{"formula": "hydrogenated amorphous silicon nitride (SiN:H) with 20% H (modelled as Si44N62H26)", "case": "reaction Si-N + HF → Si-F + H-N of one molecule with one Si-N bond, at one 1.79 Å bond picked for a low transition state, with the attacked Si bonded to 1 H and 3 N, and the leaving N to 1 H and 2 Si at angles of 109° and 136° to the bond", "xc": "r²SCAN+rVV10", "remark": "the glass is a bond-switching model; the molecule falls apart with no barrier", "zero-point correction to the reaction energy (from the free gas and the empty glass) [eV]": 0.15}
{"formula": "glassy Al₂O₃", "case": "reaction Al-O + HF → Al-F + H-O of one molecule with one Al-O bond, at one representative 1.91 Å Al–O bond, attacked Al coordinated by 5 O, leaving O by 4 Al at 91°, 92° and 156° to that bond", "xc": "r²SCAN+rVV10", "remark": "a learned potential made the glass; the molecule splits at another bond first; the attacked bond doesn't fully break", "zero-point correction to the reaction energy (from the free gas and the empty glass) [eV]": 0.10}
{"formula": "otherwise clean Si(001)-2×1", "case": "reaction In(CH3)2* → InCH3* + CH3* (decomposition of an adsorbed fragment; the group's CH3 moves to a surface Si atom that is three or more bonds from its site, and its In atom bonds to a surface Si atom that is two bonds from its site) at the two atoms of one dimer (Si-In(CH3)2 and Si-CH3), 2.36 nm² cell", "xc": "r²SCAN+rVV10", "remark": "the path was followed in a higher electronic state; the surface rearranged as it relaxed", "zero-point correction to the reaction energy [eV]": 0.04}
{"formula": "amorphous SnO2", "case": "reaction Sn-O + HF → Sn-F + H-O of one molecule with one Sn-O bond, at one 2.05 Å bond picked as typical, with the attacked Sn bonded to 6 O, and the leaving O to 3 Sn at angles of 102° and 130° to the bond", "xc": "r²SCAN+rVV10", "remark": "a learned potential made the glass; other bonds change too; the molecule falls apart with no barrier; the attacked bond doesn't fully break", "zero-point correction to the reaction energy (from the free gas and the empty glass) [eV]": 0.12}
{"formula": "Si0.5Ge0.5(100)-(2×1), with one H on each dimer atom", "case": "etch step F2(g) → 2 F (together on the site's own Si), with the surface's Ge-Si and Si-H parted (the first reaction of F2 near the Si-Ge dimer bond of (*Ge)2(*GeH)SiH), at a site where one Ge atom starts bonded to H at 1.54, Si at 2.40, Si at 2.41, Si at 2.44 Å, 1.22 nm² cell", "xc": "r²SCAN+rVV10", "remark": "one random arrangement of the alloy; other bonds change too", "zero-point correction to the reaction energy (from the separated reactants to the product) [eV]": 0.06}
{"formula": "amorphous SiBCN containing 8 atomic percent hydrogen (modeled as Si₂₈B₂₄N₅₄C₈H₁₀)", "case": "reaction Si-C + H2O → Si-OH + H-C of one molecule with one Si-C bond, at a 2.01 Å scissile bond chosen as representative, where the attacked silicon has 2 N and 2 C ligands and the leaving carbon binds 4 Si, its other bonds at 91°, 115° and 117° to this one", "xc": "r²SCAN+rVV10", "remark": "the glass is a bond-switching model; other bonds change too; this glass's gap and easiest reactions may be those of defects", "zero-point correction to the reaction energy (from the free gas and the empty glass) [eV]": 0.15}
{"formula": "α-cristobalite SiO2(101) with 4.9 single silanols per nm²", "case": "reaction O-SiH(NMe2)2* + O → O-SiH(NMe2)(NMeCH2)* + OH (hydrogen abstraction by a radical; following O-H* + SiH(NMe2)3 → O-SiH(NMe2)2* + HNMe2; the grafted Si is bonded to one O of the surface), 1.63 nm² cell", "xc": "r²SCAN+rVV10", "zero-point correction to the reaction energy (from the separated reactants to the separated products) [eV]": -0.13}
{"formula": "W(110) with 0.9 F/nm² on the terrace", "case": "etch step *WOF + *F → WOF2(g) (the W is an adatom, and takes F from the terrace), lateral cell area of 1.13 nm²", "xc": "r²SCAN+rVV10", "remark": "a structure isn't fully relaxed; its electronic state is in doubt; the open-shell product is less sure", "zero-point correction to the reaction energy (to the separated products) [eV]": -0.03}
{"formula": "(2×2) reconstruction of clean InAs(111)B", "case": "reaction H2S(g) → SH* + H* (dissociative adsorption) at two atoms of one trimer (bare As and bare As), 1.92 nm² slab cell", "xc": "r²SCAN+rVV10", "remark": "other bonds change too", "zero-point correction to the reaction energy (from the separated reactants to the product) [eV]": 0.04}
{"formula": "fluorinated β-Ga2O3(010), with 11.6 F per nm²", "case": "ligand transfer F* + Al(CH3)3 → CH3* + AlF(CH3)2, which hands CH3 to a top Ga atom (originally bonded to 3 F and 2 O; already with 1 CH3 in place of as many F), 1.37 nm² cell", "xc": "r²SCAN+rVV10", "remark": "the surface is metastable, as it has a lower form", "zero-point correction to the reaction energy (from the separated reactants to the separated products) [eV]": 0.03}
{"formula": "bare amorphous HfO2", "case": "ligand transfer O* + SF4 → O-SF3* + F*, which hands F to a top Hf atom (originally bonded to 5 O), 1.19 nm² cell", "xc": "r²SCAN+rVV10", "remark": "one patch of a glass that a learned potential made", "zero-point correction to the reaction energy (from the separated reactants to the product) [eV]": 0.02}
{"formula": "Ge(100)-(2×1), with one F on each dimer atom", "case": "etch step (*Ge)2(*GeF)GeF + F2(g) → (*Ge)2GeF2 + *GeF2 (F2 breaking the Ge-Ge dimer bond), 1.28 nm² cell", "xc": "r²SCAN+rVV10", "zero-point correction to the reaction energy (from the separated reactants to the product) [eV]": 0.06}
{"formula": "strained Si₀.₇₅Ge₀.₂₅(001)-(2×1):H, lattice-matched in plane to Si (−1.0%), with the reaction site excluded from the H coverage", "case": "reaction Cl* + H* → HCl(g) (recombinative desorption) at neighbouring atoms of two dimers in one row (Si-Cl and Si-H), 2.36 nm² slab cell", "xc": "r²SCAN+rVV10", "remark": "one random arrangement of the alloy", "zero-point correction to the reaction energy (to the separated products) [eV]": -0.08}
{"formula": "glassy Zr₂Al₂O₇", "case": "reaction Al-O + HF → Al-F + H-O of one molecule with one Al-O bond, for cleavage of one typical Al–O bond of length 1.78 Å, Al center bound to 5 O, departing O bound to 2 Al and 1 Zr, angles at O of 95° and 136° to the bond", "xc": "r²SCAN+rVV10", "remark": "a learned potential made the glass; other bonds change too; the molecule falls apart with no barrier; the attacked bond doesn't fully break; includes a lasting rearrangement of the glass", "zero-point correction to the reaction energy (from the free gas and the empty glass) [eV]": 0.16}
{"formula": "hydroxylated anatase TiO₂(001) surface with a terminal OH density of 4.7 nm⁻²", "case": "reaction O-Ti(OiPr)3* + H2O → O-Ti(OH)(OiPr)2* + iPrOH (co-reactant's ligand exchange; following O-H* + Ti(OiPr)4 → O-Ti(OiPr)3* + iPrOH; the grafted Ti is bonded to one O and one OH of the surface), 1.28 nm² slab cell", "xc": "r²SCAN+rVV10", "remark": "other bonds change too", "zero-point correction to the reaction energy (from the separated reactants to the separated products) [eV]": 0.07}
{"formula": "amorphous Si₃N₄ surface terminated with 4.3 NH₂ and 4.3 NH per nm²", "case": "etch step (*N)3Si(NH2) + H2O(g) → (*N)2Si(NH2)(OH) + *NH (H2O breaking the Si-N back bond), Si site with initial Si-N bond lengths of 1.72, 1.75, 1.77 and 1.77 Å, cleavage of the 1.77 Å bond, 1.16 nm² surface cell", "xc": "r²SCAN+rVV10", "remark": "its edge-sharing tetrahedra may be unusually reactive; one patch of a glass that a learned potential made; one site of one small amorphous model; the surface is metastable, as it has a lower form", "zero-point correction to the reaction energy (from the separated reactants to the product) [eV]": 0.15}
{"formula": "clean (001) face of ZrO₂ in the monoclinic phase", "case": "etch step HBr(g) → Br (on 2 Zr) + H (on 1 O) (HBr splitting its H-Br bond, starting over Zr and O), periodic slab with a lateral area of 1.07 nm²", "xc": "r²SCAN+rVV10", "remark": "the surface is metastable, as it has a lower form", "zero-point correction to the reaction energy (from the separated reactants to the product) [eV]": 0.15}